Compound; System; Method; Remark; Result
m-ZrO2 (010) slab in vacuum (P21/c, 6 cation layers); -3% in-plane biaxial strain, unpassivated; r2SCAN+rVV10; "not checked against measurements; the k-mesh can miss a band edge"; "VBM depth below the mean vacuum level of the two faces 8.33 eV; Eea averaged over the two sides 4.36 eV; computed bandgap (counting any surface states) 3.97 eV"
free-standing (101) slab of tetragonal (P42/nmc) Hf0.5Zr0.5O2 with 5 cation layers; indexed on a 3.6 × 3.6 × 5.2 Å cell, Hf and Zr in alternate planes, in-plane lattice relaxed, with areas as cut, bare; one-shot HSE06 on r2SCAN+rVV10 orbitals and geometries; "this method missed its lab check; the k-mesh can miss a band edge"; "ionisation energy from the bulk band edge (face with the higher vacuum level) 8.54 eV; bulk-referenced ionization potential on the side with the lower vacuum level 8.41 eV"